First-principles data

formula	case	theory	remark	effective coordination number of Ti	largest displacement of Ti from its ideal site [Å]	mean bond length of Sn [Å]	shortest bond of Sn [Å]	effective coordination number of Sn	largest displacement of Sn from its ideal site [Å]
(001)-oriented BaTiO3/BaSnO3 perovskite superlattice	3/1 cation-layer sequence, zero-stress relaxation, Amm2 phase	r²SCAN+rVV10	not checked against measurements	4.9	0.20	2.050	2.031	6	0.04